GW (G0W0@LDA) run on KCl, pressurized to 4 GPa finished: computed bandgap = 8.57 eV; vs observed: KCl (Fm-3m) at ambient pressure: band gap 8.4 eV (direct)
PBEsol run on Nb2W2S4Te3Se, isolated sheet finished: length of lattice vector a = 6.755 Å, lattice constant b = 11.72 Å, nearest-neighbor distance averaged over all atoms = 2.501 Å, distance between the outermost atomic planes = 3.425 Å
PET-MAD-S 1.6 (machine-learned potential) run on rock-salt ZrN [Fm-3m], +1.5% biaxial strain in the (001) plane (remark: without LO-TO splitting) finished: ω_max(Γ) = 485 cm^-1
SevenNet-0+D3(BJ) (machine-learned potential) run on Ga2SeS [R3m] finished: V/N = 22.9 A^3/atom
HSE06 run on WS2, isolated sheet finished: computed bandgap = 2.30 eV
SevenNet-l3i5 (machine-learned potential) run on rhombohedral TiAlO3 [R3c, no. 161], +3% strain applied along the [1-100] axis finished: V/N = 9.8 A^3/atom
PBEsol run on monoclinic Ti4W3IrSi8 [Pm, no. 6] finished: length of lattice vector a = 5.957 Å, lattice constant b = 3.966 Å, lattice parameter c = 9.565 Å, mass per unit volume = 8.525 g/cm³, nearest-neighbor distance averaged over all atoms = 2.484 Å, conventional-cell β = 90.90 deg
PBE+D3(BJ) run on cubic CsSnBr3, (001)-plane biaxial strain: +1.6% finished: computed minimum direct band gap = 0.421 eV